Calculated properties

Compound	Space group	System	Method	Remark	Result
Ga3NPAs	No. 156	-	LAK	-	DOS within ~0.2 eV of EF 0.070 states/eV per atom
SnHfSiO6	No. 17	P2221 order with 100% unlike pairs	RPBE	doubtful: it includes the strain energy of another functional's geometry	configurational energy (P2 ordering taken as zero) 0.951 meV atom⁻¹